First-principles data

ordered Hf0.5Zr0.5O2 (P21/c) was studied in LAK (remark: doubtful: it includes the strain energy of another functional's geometry), where its energy relative to the Pc structure equals 26.85 meV/atom.